Computed values

* LaRu$_{2}$P$_{2}$ (I4/mmm): DFT (PBEsol) formation energy -1.08 eV atom⁻¹
* PdNiGe$_{2}$ (P2$_{1}$/m): PW91 (remark: doubtful: it includes the strain energy of another functional's geometry) formation energy -0.37 eV atom⁻¹